Relaxed structures from a DFT study of CHCC(O)O adsorbed on Ir(100)

They can include metastable forms and reference structures, such as a clean host or a free molecule. Learned potentials proposed many of the starting structures, and made any amorphous part.

A slab (C3HIr80O2), relaxed in rev-vdW-DF2 with the first 48 atoms held:
86
Lattice="10.9144 0 0 0 10.9144 0 0 0 25" pbc="T T F"
Ir 0 0 6
Ir 2.729 0 6
Ir 5.457 0 6
Ir 8.186 0 6
Ir 0 2.729 6
Ir 2.729 2.729 6
Ir 5.457 2.729 6
Ir 8.186 2.729 6
Ir 0 5.457 6
Ir 2.729 5.457 6
Ir 5.457 5.457 6
Ir 8.186 5.457 6
Ir 0 8.186 6
Ir 2.729 8.186 6
Ir 5.457 8.186 6
Ir 8.186 8.186 6
Ir 1.364 1.364 7.929
Ir 4.093 1.364 7.929
Ir 6.822 1.364 7.929
Ir 9.55 1.364 7.929
Ir 1.364 4.093 7.929
Ir 4.093 4.093 7.929
Ir 6.822 4.093 7.929
Ir 9.55 4.093 7.929
Ir 1.364 6.822 7.929
Ir 4.093 6.822 7.929
Ir 6.822 6.822 7.929
Ir 9.55 6.822 7.929
Ir 1.364 9.55 7.929
Ir 4.093 9.55 7.929
Ir 6.822 9.55 7.929
Ir 9.55 9.55 7.929
Ir 0 0 9.859
Ir 2.729 0 9.859
Ir 5.457 0 9.859
Ir 8.186 0 9.859
Ir 0 2.729 9.859
Ir 2.729 2.729 9.859
Ir 5.457 2.729 9.859
Ir 8.186 2.729 9.859
Ir 0 5.457 9.859
Ir 2.729 5.457 9.859
Ir 5.457 5.457 9.859
Ir 8.186 5.457 9.859
Ir 0 8.186 9.859
Ir 2.729 8.186 9.859
Ir 5.457 8.186 9.859
Ir 8.186 8.186 9.859
Ir 9.555 1.347 11.809
Ir 1.37 1.363 11.804
Ir 4.099 1.357 11.815
Ir 6.82 1.362 11.817
Ir 1.366 4.1 11.811
Ir 4.082 4.099 11.796
Ir 6.813 4.101 11.813
Ir 9.555 4.106 11.802
Ir 1.355 6.828 11.812
Ir 4.091 6.83 11.804
Ir 6.829 6.812 11.83
Ir 9.545 6.815 11.83
Ir 1.362 9.549 11.812
Ir 6.823 9.546 11.842
Ir 4.115 9.573 11.844
Ir 9.524 9.558 11.851
Ir 2.712 0.004 13.639
Ir 0.038 2.729 13.621
Ir 2.732 2.735 13.627
Ir 0.004 5.458 13.641
Ir 2.718 5.465 13.63
Ir 5.406 5.483 13.633
Ir -0.001 8.179 13.642
Ir 2.725 8.183 13.637
Ir 5.45 8.178 13.641
Ir 0.024 10.911 13.641
Ir 5.401 0.028 13.718
Ir 8.238 0.004 13.706
Ir 8.326 2.705 13.664
Ir 5.388 2.772 13.672
Ir 8.182 8.15 13.658
Ir 8.121 5.399 13.771
C 6.81 2.86 15.111
O 6.794 0.393 15.296
C 7.693 3.989 15.265
C 6.838 1.635 15.993
H 8.252 4.117 16.202
O 6.897 1.629 17.19

A slab (C3HIr80O2), relaxed in rev-vdW-DF2 with the first 48 atoms held:
86
Lattice="10.9144 0 0 0 10.9144 0 0 0 25" pbc="T T F"
Ir 0 0 6
Ir 2.729 0 6
Ir 5.457 0 6
Ir 8.186 0 6
Ir 0 2.729 6
Ir 2.729 2.729 6
Ir 5.457 2.729 6
Ir 8.186 2.729 6
Ir 0 5.457 6
Ir 2.729 5.457 6
Ir 5.457 5.457 6
Ir 8.186 5.457 6
Ir 0 8.186 6
Ir 2.729 8.186 6
Ir 5.457 8.186 6
Ir 8.186 8.186 6
Ir 1.364 1.364 7.929
Ir 4.093 1.364 7.929
Ir 6.822 1.364 7.929
Ir 9.55 1.364 7.929
Ir 1.364 4.093 7.929
Ir 4.093 4.093 7.929
Ir 6.822 4.093 7.929
Ir 9.55 4.093 7.929
Ir 1.364 6.822 7.929
Ir 4.093 6.822 7.929
Ir 6.822 6.822 7.929
Ir 9.55 6.822 7.929
Ir 1.364 9.55 7.929
Ir 4.093 9.55 7.929
Ir 6.822 9.55 7.929
Ir 9.55 9.55 7.929
Ir 0 0 9.859
Ir 2.729 0 9.859
Ir 5.457 0 9.859
Ir 8.186 0 9.859
Ir 0 2.729 9.859
Ir 2.729 2.729 9.859
Ir 5.457 2.729 9.859
Ir 8.186 2.729 9.859
Ir 0 5.457 9.859
Ir 2.729 5.457 9.859
Ir 5.457 5.457 9.859
Ir 8.186 5.457 9.859
Ir 0 8.186 9.859
Ir 2.729 8.186 9.859
Ir 5.457 8.186 9.859
Ir 8.186 8.186 9.859
Ir 1.366 1.352 11.812
Ir 4.088 1.372 11.813
Ir 6.814 1.371 11.811
Ir 9.548 1.359 11.808
Ir 1.377 4.097 11.811
Ir 4.108 4.097 11.831
Ir 6.814 4.096 11.817
Ir 9.555 4.081 11.802
Ir 1.353 6.83 11.848
Ir 4.098 6.811 11.83
Ir 6.813 6.825 11.81
Ir 9.554 6.82 11.818
Ir 4.078 9.549 11.806
Ir 9.562 9.549 11.816
Ir 6.81 9.566 11.79
Ir 1.333 9.521 11.863
Ir 2.73 0.001 13.637
Ir 5.449 0.013 13.631
Ir 8.179 0 13.625
Ir 10.905 0.017 13.647
Ir 0.007 2.711 13.632
Ir 2.732 2.729 13.637
Ir 5.458 2.726 13.644
Ir 8.19 2.707 13.627
Ir 0.027 5.401 13.626
Ir 2.752 5.452 13.649
Ir 5.422 8.236 13.628
Ir 8.121 8.252 13.641
Ir 8.254 5.358 13.706
Ir 2.737 8.187 13.653
Ir 5.521 5.515 13.768
Ir 10.858 8.166 13.759
C 7.981 6.924 15.14
C 6.902 5.992 15.267
O 10.281 7.621 15.66
C 9.122 7.13 16.138
H 6.762 5.455 16.216
O 8.984 6.871 17.315

A slab (C3HIr80O2), relaxed in rev-vdW-DF2 with the first 48 atoms held:
86
Lattice="10.9144 0 0 0 10.9144 0 0 0 25" pbc="T T F"
Ir 0 0 6
Ir 2.729 0 6
Ir 5.457 0 6
Ir 8.186 0 6
Ir 0 2.729 6
Ir 2.729 2.729 6
Ir 5.457 2.729 6
Ir 8.186 2.729 6
Ir 0 5.457 6
Ir 2.729 5.457 6
Ir 5.457 5.457 6
Ir 8.186 5.457 6
Ir 0 8.186 6
Ir 2.729 8.186 6
Ir 5.457 8.186 6
Ir 8.186 8.186 6
Ir 1.364 1.364 7.929
Ir 4.093 1.364 7.929
Ir 6.822 1.364 7.929
Ir 9.55 1.364 7.929
Ir 1.364 4.093 7.929
Ir 4.093 4.093 7.929
Ir 6.822 4.093 7.929
Ir 9.55 4.093 7.929
Ir 1.364 6.822 7.929
Ir 4.093 6.822 7.929
Ir 6.822 6.822 7.929
Ir 9.55 6.822 7.929
Ir 1.364 9.55 7.929
Ir 4.093 9.55 7.929
Ir 6.822 9.55 7.929
Ir 9.55 9.55 7.929
Ir 0 0 9.859
Ir 2.729 0 9.859
Ir 5.457 0 9.859
Ir 8.186 0 9.859
Ir 0 2.729 9.859
Ir 2.729 2.729 9.859
Ir 5.457 2.729 9.859
Ir 8.186 2.729 9.859
Ir 0 5.457 9.859
Ir 2.729 5.457 9.859
Ir 5.457 5.457 9.859
Ir 8.186 5.457 9.859
Ir 0 8.186 9.859
Ir 2.729 8.186 9.859
Ir 5.457 8.186 9.859
Ir 8.186 8.186 9.859
Ir 4.093 1.368 11.815
Ir 9.55 1.372 11.843
Ir 1.363 4.087 11.825
Ir 4.093 4.095 11.827
Ir 6.823 4.087 11.825
Ir 9.55 4.109 11.844
Ir 1.378 6.803 11.797
Ir 4.093 6.811 11.817
Ir 6.808 6.803 11.797
Ir 9.55 6.819 11.791
Ir 1.37 9.568 11.8
Ir 4.093 9.552 11.806
Ir 6.816 9.568 11.8
Ir 9.55 9.563 11.806
Ir 1.339 1.35 11.855
Ir 6.847 1.35 11.855
Ir 2.728 2.731 13.644
Ir 5.458 2.731 13.644
Ir 2.721 5.455 13.643
Ir 5.465 5.455 13.643
Ir 0.101 8.181 13.62
Ir 2.74 8.184 13.621
Ir 5.446 8.184 13.621
Ir 8.085 8.181 13.619
Ir 2.744 10.912 13.641
Ir 5.442 10.912 13.641
Ir 0 2.743 13.658
Ir 8.185 2.743 13.658
Ir 8.223 5.505 13.733
Ir 10.878 5.505 13.733
Ir 0.041 10.889 13.716
Ir 8.145 10.889 13.716
C 9.55 7.926 15.019
C 9.55 6.46 15.163
O 9.55 10.386 15.297
C 9.549 9.098 15.95
H 9.551 6.012 16.169
O 9.548 9.069 17.149

A slab (C3HIr80O2), relaxed in rev-vdW-DF2 with the first 48 atoms held:
86
Lattice="10.9144 0 0 0 10.9144 0 0 0 25" pbc="T T F"
Ir 0 0 6
Ir 2.729 0 6
Ir 5.457 0 6
Ir 8.186 0 6
Ir 0 2.729 6
Ir 2.729 2.729 6
Ir 5.457 2.729 6
Ir 8.186 2.729 6
Ir 0 5.457 6
Ir 2.729 5.457 6
Ir 5.457 5.457 6
Ir 8.186 5.457 6
Ir 0 8.186 6
Ir 2.729 8.186 6
Ir 5.457 8.186 6
Ir 8.186 8.186 6
Ir 1.364 1.364 7.929
Ir 4.093 1.364 7.929
Ir 6.822 1.364 7.929
Ir 9.55 1.364 7.929
Ir 1.364 4.093 7.929
Ir 4.093 4.093 7.929
Ir 6.822 4.093 7.929
Ir 9.55 4.093 7.929
Ir 1.364 6.822 7.929
Ir 4.093 6.822 7.929
Ir 6.822 6.822 7.929
Ir 9.55 6.822 7.929
Ir 1.364 9.55 7.929
Ir 4.093 9.55 7.929
Ir 6.822 9.55 7.929
Ir 9.55 9.55 7.929
Ir 0 0 9.859
Ir 2.729 0 9.859
Ir 5.457 0 9.859
Ir 8.186 0 9.859
Ir 0 2.729 9.859
Ir 2.729 2.729 9.859
Ir 5.457 2.729 9.859
Ir 8.186 2.729 9.859
Ir 0 5.457 9.859
Ir 2.729 5.457 9.859
Ir 5.457 5.457 9.859
Ir 8.186 5.457 9.859
Ir 0 8.186 9.859
Ir 2.729 8.186 9.859
Ir 5.457 8.186 9.859
Ir 8.186 8.186 9.859
Ir 1.37 1.359 11.803
Ir 4.099 1.363 11.805
Ir 6.818 1.359 11.813
Ir 9.541 1.367 11.811
Ir 1.375 4.089 11.823
Ir 4.083 4.099 11.829
Ir 6.826 4.089 11.824
Ir 9.561 4.102 11.815
Ir 1.376 6.833 11.813
Ir 4.075 6.807 11.839
Ir 6.817 6.822 11.818
Ir 9.552 6.817 11.83
Ir 4.099 9.545 11.807
Ir 6.828 9.547 11.824
Ir 1.363 9.556 11.81
Ir 9.543 9.552 11.817
Ir 0.001 0.013 13.629
Ir 2.733 0.001 13.63
Ir 5.455 0 13.634
Ir 8.183 0.008 13.638
Ir 2.74 2.697 13.633
Ir 5.451 2.716 13.64
Ir 5.463 5.454 13.647
Ir 0.001 8.214 13.622
Ir 2.732 8.208 13.637
Ir 5.457 8.185 13.639
Ir 8.179 8.184 13.646
Ir 0.003 2.695 13.684
Ir 8.185 2.738 13.713
Ir 2.792 5.44 13.724
Ir 8.168 5.428 13.716
Ir 10.862 5.54 13.717
C 10.334 4.078 15.106
C 8.887 4.044 15.202
O 1.271 5.421 15.363
C 0.519 4.454 16.062
H 8.384 4.062 16.179
O 0.761 4.107 17.18
